Q: What does WC give for Ti4Si3Ge in Cmmm?
A: The electronic DOS in a window of about ±0.2 eV centered on the Fermi energy is 0.581 states/eV per atom.

Q: What does vdW-DF-cx give for SrCaLa2Au in P4/mmm?
A: The electronic DOS in a window of about ±0.2 eV centered on the Fermi energy is 1.528 states/eV per atom.

Q: What does TM give for AgAl7 in P-1?
A: The electronic DOS in a window of about ±0.2 eV centered on the Fermi energy is 0.351 states/eV per atom.

Task: estimate the PBEsol result for NiAsTe in Pmn21.
Answer: electronic DOS in a window of about ±0.2 eV centered on the Fermi energy 0.510 states/eV per atom, G_VRH 46.06 GPa, Young's modulus (Voigt–Reuss–Hill average) 120.8 GPa, VRH Poisson's ratio 0.312, longitudinal wave speed cL in a polycrystal 4.687 km/s and isotropic aggregate VS 2.451 km/s

Q: What does HSE06 give for Ta2WAl in Fm-3m?
A: The electronic DOS in a window of about ±0.2 eV centered on the Fermi energy is 0.988 states/eV per atom, the average Fermi velocity is 2.882 10⁵ m/s, the elastic stiffness coefficient c11 is 196.1 GPa, the elastic stiffness coefficient c12 is 224.7 GPa and the elastic stiffness coefficient c44 is 96.20 GPa.

Task: estimate the SCAN result for Sc4PSb3 in Cmmm.
Answer: electronic DOS in a window of about ±0.2 eV centered on the Fermi energy 0.151 states/eV per atom

Task: estimate the AM05 result for WRu3 in Pm-3m.
Answer: electronic DOS in a window of about ±0.2 eV centered on the Fermi energy 0.861 states/eV per atom and average Fermi velocity 5.061 10⁵ m/s

Q: What does PBEsol give for Sr2Cd2SiGe in P4mm?
A: The electronic DOS in a window of about ±0.2 eV centered on the Fermi energy is 0.219 states/eV per atom, the G_VRH is 30.31 GPa, the Young's modulus (Voigt–Reuss–Hill average) is 75.09 GPa, the elastic stiffness coefficient c11 is 93.23 GPa, the elastic stiffness coefficient c12 is 19.15 GPa and the elastic stiffness coefficient c13 is 31.19 GPa.